First-principles data

* KNa2GaH6 (space group Fm-3m, no. 225): PET-OMAD-S (machine-learned potential) (remark: doubtful: the cell and its end members may not have kept one structure) enthalpy of mixing ΔH_mix from the Fm-3m end members K3GaH6 and Na3GaH6 103.1 meV/atom